Computed values

GGA-PBE predicts that GaTaC2 (space group P63mc) has an average electron effective mass of 0.41 m₀.
PBE+D3(BJ) predicts that SnGeS4 (space group P2/m) (+6.75% shear strain between [010] and [001]) has an average electron effective mass of 0.39 m₀.
DFT-LDA gives BiNaO2 (space group R-3m) an average electron effective mass of 0.34 m₀.
DFT-LDA gives ZnCdGaAl3O8 (space group R3m) (+0.75% biaxial strain in the (0001) plane) an average electron effective mass of 0.30 m₀.
GGA-PBEsol predicts that NbO6SbTi (space group P-1) ((001)-plane biaxial strain: -0.5%) (remark: doubtful) has an average electron effective mass of 2.24 m₀.
revTPSS gives GeSi15 (space group Amm2) (+1.5% equibiaxial strain in (010), other strain components zero) (remark: doubtful) an average electron effective mass of 0.48 m₀.
GGA-PBEsol gives O6Si2Sn (space group C222) an average electron effective mass of 0.61 m₀.
GGA-PBEsol predicts that AlGaIn2N4 (space group Cm) (+2.4% equibiaxial strain in (001), other strain components zero) has an average electron effective mass of 0.09 m₀.
GGA-PBEsol predicts that Ba2TiMnO6 (space group Fm-3m) (remark: not the ground state; doubtful) has an average electron effective mass of 0.58 m₀.
GGA-PBE gives MgO6Sn5 (space group Cm) (remark: doubtful) an average electron effective mass of 0.45 m₀.
DFT-LDA gives Bi2PbSnO6 (space group R-3) an average electron effective mass of 0.73 m₀.
GGA-PBE gives Ti2N2O (space group Cmc21) (+1.5% uniaxial strain along [100]) (remark: doubtful: the k-points may have missed a band edge, or a crossing of bands) an average electron effective mass of 0.99 m₀.